Calculated properties

Task: estimate the r2SCAN ΔSCF on r2SCAN+rVV10 geometries result for a surface O atom (bonded to H and 2 Hf, and to Zn of the adsorbate; 0.2 Å above the adsorbate-free surface's top heavy atom) beside the adsorbed product of the step O-H* + ZnEt2 → O-ZnEt* + C2H6 on OH-terminated m-HfO2(001) (7.6 bridging OH nm⁻²) (adsorbed at a surface density of 0.95 × 10¹⁴ per cm²) (remark: its lab check passed, but had no case like this; the product may have lower forms).
Answer: binding energy Eb of the oxygen 1s level with respect to the vacuum level of the surface without adsorbates (calibrated to one measured line) 536.97 eV, XPS chemical shift of O 1s from the substrate component 1.67 eV, O 1s CLS in the initial-state approximation, relative to the substrate peak 0.68 eV and O 1s XPS shift due to final-state effects, measured from the substrate's own peak 0.99 eV

Task: estimate the rev-vdW-DF2 result for solid Ti(C15H39N4Si3)(NHtBu) (C15H39N4Si3 has SMILES C[Si](C)(C)[N-]CCN(CC[N-][Si](C)(C)C)CC[N-][Si](C)(C)C) (molecular crystal, space group Cc, 2 formula units per primitive cell, hypothetical packing copied from the Zr analogue, an ordered model of a disordered crystal) (remark: this method missed its lab check on differences between like compounds; probably too high, as the crystal has no thermal expansion or disorder).
Answer: solid-to-vapor entropy change at 1 bar and 298 K 237 J/(mol K)

Q: What does HSE06 on r2SCAN geometries give for a Zn atom (bonded to 4 O; 2.05 Å from the defect) at an O vacancy with one H 3.6 Å away (charge -1; as H on metal; the missing O was bonded to 1 In and 3 Zn; the metals nearest to the vacant site are In at 2.0 Å, Zn at 2.1 Å, In at 2.4 Å, In at 2.6 Å and Zn at 3.1 Å) in amorphous indium-zinc oxide (1:1 In:Zn) (remark: such values missed their lab check; a learned potential made the glass; it may ionize in a larger cell; metals trap two of the electrons, and in HSE06 such forms are almost never as stable as charge +1)?
A: The ⁶⁷Zn C_Q is 18.5 MHz.

Task: estimate the DFT (PBEsol) result for randomly placed Re atoms on Al sites in Al3Sc in Pm-3m (12.0 per 100 lattice sites, or 16% of the Al sites).
Answer: g(EF), electronic density of states per atom at the Fermi level 0.45 states/(eV atom)

Q: What does vdW-DF2 give for (benzene)(1,3-cyclohexadiene)ruthenium adsorbed on bare W(110) (adsorbed as the whole molecule, 0.88 per square nanometre) (remark: the same calculation in r2SCAN+rVV10 missed its lab check; partly dissociated, with a bond stretched by over 18%)?
A: The Ead (negative values indicate attraction to the surface) is -2.91 eV.

Task: estimate the RPBE//rev-vdW-DF2 result for the reaction 7/3 Al(C2H5)3(g) + RuCl4(g) → RuAl(s) + 4/3 AlCl3(g) + 7 C2H4(g) + 7/2 H2(g) (remark: this method missed its lab check, putting depositions too far uphill).
Answer: E_elec(products) − E_elec(reactants) -1.44 eV, Gibbs reaction energy at 200 °C, all gases at 1 bar each -7.54 eV, Gibbs reaction energy at 300 °C, all gases at 1 bar each -8.60 eV and Gibbs reaction energy at 400 °C, all gases at 1 bar each -9.65 eV

Q: What does r2SCAN meta-GGA give for a bismuth dopant on a titanium site in Ti2N (titanium nitride) in P4_2/mnm (chemical potentials bounded by the elemental phases or spontaneous vacancy formation, competing compounds not considered) (remark: not checked against measurements)?
A: The solution energy of Bi under Ti-rich conditions, relative to bulk Bi is 5.66 eV and the solution energy of Bi under N-rich conditions, relative to bulk Bi is 3.45 eV.

Task: estimate the r2SCAN+rVV10 result for the reaction Si-O + H2 → Si-H + H-O of one molecule with one Si-O bond in densified vitreous SiO2 (lowest value found among bonds of this type) (remark: this method missed its lab check on reaction energies; the glass is a bond-switching model).
Answer: reaction energy relative to the gas-phase molecule and the pristine glass (negative = exothermic) 0.28 eV

Task: estimate the r2SCAN ΔSCF on HSE06 geometries result for an O atom (bonded to 2 Si at 1.60 to 1.72 Å with an angle of 138°; 3.4 Å from the defect's centre; 0.1 Å into the amorphous SiO2 from the interface) at interstitial H (charge -1; 2.6 Å into the Si from the interface) in a stack of SiO2 on Si(110) (remark: atoms' shifts narrowly missed their lab check; one small model of the interface).
Answer: EB − ⟨EB⟩ for O 1s (average taken inside the amorphous SiO2 without the defect) -2.27 eV

Q: What does RPBE//r2SCAN+rVV10 give for the reaction 1/2 S2(g) → S(surface) on S-adsorbed Mo(211) (θ = 1.0 S/nm², initially adsorbate-free surface) (0.97 nm² supercell) (remark: r2SCAN+rVV10 missed its lab check; r2SCAN+rVV10's magnetism here may be an artefact)?
A: The average ΔE of reaction over the coverage range from zero to the present coverage is -3.01 eV.

Task: estimate the G0W0@ωB97X-D3(BJ)//ωB97X-D3(BJ) result for gaseous WMe3 (name: trimethyltungsten) (remark: not checked against measurements).
Answer: ionisation energy of occupied level 7, counted from the highest, degenerate levels grouped 13.6 eV, ionisation energy of occupied level 8, counted from the highest, degenerate levels grouped 13.9 eV and ionisation energy of occupied level 9, counted from the highest, degenerate levels grouped 21.6 eV

Q: What does r2SCAN meta-GGA give for the Zr-Al compound ZrAl3 in I4/mmm (D0₂₃ structure, uniaxial tension along [001], all other stresses relaxed)?
A: The minimum eigenvalue of the acoustic tensor at 10% tensile strain is 53.9 GPa and the minimum eigenvalue of the acoustic tensor at 12.5% tensile strain is 47.2 GPa.